| compound | symmetry | system | method | ionisation energy [eV] |
|---|---|---|---|---|
| ordered In0.75Ga0.25P | R3m | (11-20)-oriented surface, 8.2 Å film | PBE+D3 | 5.13 |